DFT results

freestanding (100)-oriented monoclinic ZrO2 (P21/c) thin film with a thickness of 6 cation layers, surface loading of 2 HCl for every 28 Å² of each face
functional: r2SCAN+rVV10
remark: not checked against measurements
effective coordination number (ECoN) of cation layer 1, counted from the surface (average of the two surfaces): 6.65
effective coordination number (ECoN) of cation layer 2, counted from the surface (average of the two surfaces): 6.8
effective coordination number (ECoN) of cation layer 3, counted from the surface (average of the two surfaces): 6.7

freestanding (011)-oriented monoclinic HfO2 (P21/c) thin film with a thickness of 8 cation layers, under +3% biaxial strain, clean surfaces
functional: r2SCAN+rVV10
remark: not checked against measurements
effective coordination number (ECoN) of cation layer 1, counted from the surface (average of the two surfaces): 5.0
effective coordination number (ECoN) of cation layer 2, counted from the surface (average of the two surfaces): 6.3
effective coordination number (ECoN) of cation layer 3, counted from the surface (average of the two surfaces): 6.5
effective coordination number (ECoN) of cation layer 4, counted from the surface (average of the two surfaces): 6.6

freestanding (100)-oriented monoclinic Hf0.5Zr0.5O2 (P21/c) thin film with a thickness of 6 cation layers, hafnium planes alternating with zirconium planes, each surface carrying 1 NH in place of 1 O per 27 Å² cell
functional: r2SCAN+rVV10
remark: not checked against measurements
effective coordination number (ECoN) of cation layer 1, counted from the surface (average of the two surfaces): 5.6
effective coordination number (ECoN) of cation layer 2, counted from the surface (average of the two surfaces): 6.6
effective coordination number (ECoN) of cation layer 3, counted from the surface (average of the two surfaces): 6.8